First-principles data

Formula & Symmetry & Case & Theory & Total spin moment ms of the cell [Bohr magnetons] & Maximum site-projected spin moment [Bohr magnetons] \\
\hline
zinc aluminate spinel & Fd-3m & Au_Al center, 1 in 16 & r2SCAN & 2 & 0.891 \\